Relaxed structures from a DFT study of (2,4-dimethylpentadienyl)(ethylcyclopentadienyl)ruthenium adsorbed on Co(0001), with a full layer of H in fcc hollows

They can include metastable forms and reference structures, such as a clean host or a free molecule. Learned potentials proposed many of the starting structures, and made any amorphous part.

A slab (C14Co64H36Ru, net moment 115.7 μB), relaxed in r2SCAN+rVV10 with the first 32 atoms held:
115
Lattice="9.8533 0 0 -4.9267 8.5332 0 0 0 31" pbc="T T F"
Co 0 1.422 5
Co 2.463 1.422 5
Co 4.927 1.422 5
Co 7.39 1.422 5
Co -1.232 3.555 5
Co 1.232 3.555 5
Co 3.695 3.555 5
Co 6.158 3.555 5
Co -2.463 5.689 5
Co 0 5.689 5
Co 2.463 5.689 5
Co 4.927 5.689 5
Co -3.695 7.822 5
Co -1.232 7.822 5
Co 1.232 7.822 5
Co 3.695 7.822 5
Co 1.232 0.711 7.001
Co 3.695 0.711 7.001
Co 6.158 0.711 7.001
Co 8.622 0.711 7.001
Co 0 2.844 7.001
Co 2.463 2.844 7.001
Co 4.927 2.844 7.001
Co 7.39 2.844 7.001
Co -1.232 4.978 7.001
Co 1.232 4.978 7.001
Co 3.695 4.978 7.001
Co 6.158 4.978 7.001
Co -2.463 7.111 7.001
Co 0 7.111 7.001
Co 2.463 7.111 7.001
Co 4.927 7.111 7.001
Co -0.025 1.436 9.052
Co 2.439 1.437 9.056
Co 4.901 1.437 9.055
Co 7.364 1.436 9.052
Co -1.256 3.57 9.052
Co 1.209 3.57 9.055
Co 3.669 3.569 9.056
Co 6.132 3.569 9.053
Co -2.489 5.704 9.052
Co -0.024 5.703 9.053
Co 2.438 5.704 9.054
Co 4.901 5.702 9.052
Co -3.72 7.837 9.053
Co -1.256 7.837 9.055
Co 1.207 7.837 9.055
Co 3.669 7.835 9.053
Co 1.209 0.722 11.04
Co 3.669 0.724 11.046
Co 6.137 0.72 11.039
Co 8.595 0.717 11.036
Co -0.02 2.861 11.027
Co 2.441 2.859 11.041
Co 4.899 2.861 11.037
Co 7.365 2.862 11.024
Co -1.258 4.987 11.033
Co 1.209 4.991 11.041
Co 3.669 4.985 11.035
Co 6.135 4.987 11.037
Co -2.488 7.131 11.032
Co -0.021 7.127 11.031
Co 2.434 7.13 11.04
Co 4.903 7.128 11.024
H 6.134 2.144 11.946
H 8.605 2.139 11.933
H -1.258 6.413 11.943
H 3.667 6.41 11.941
H 6.143 6.409 11.944
H 2.441 0.01 11.976
H 4.905 0.013 11.968
H 7.373 0.014 11.98
H 9.83 0.014 11.963
H 1.212 2.143 11.957
H 3.676 2.144 11.97
H -0.023 4.279 11.961
H 2.441 4.279 11.974
H 4.908 4.283 11.969
H 7.369 4.283 11.965
H 1.212 6.41 11.966
H 7.641 2.762 13.847
H 4.936 6.314 13.942
H -0.499 5.675 14.023
H -0.186 1.338 14.244
H 5.013 3.106 14.305
H -2.631 6.683 14.271
H 0.191 3.043 14.463
C 7.156 2.706 14.809
C 0.21 2.068 14.955
C 5.764 2.883 15.05
C 4.683 6.52 14.982
H 4.314 7.551 15.042
H 1.252 1.807 15.15
C -0.246 5.908 15.059
H 0.294 6.862 15.066
H 3.861 5.864 15.275
C -2.681 6.448 15.333
H 0.439 5.145 15.433
C -1.465 6.002 15.935
C 5.865 6.333 15.895
C 7.809 2.438 16.05
C -0.602 2.072 16.244
Ru 6.889 4.456 16.196
C 5.544 2.731 16.446
H -0.562 1.074 16.697
H -0.146 2.745 16.977
H 4.594 2.82 16.951
C 6.798 2.462 17.075
C 5.676 5.906 17.244
C -1.431 5.523 17.28
H -0.522 4.99 17.549
H 4.655 5.631 17.498
H 6.955 2.257 18.123
H -1.842 6.094 18.101
H -3.645 6.365 18.065
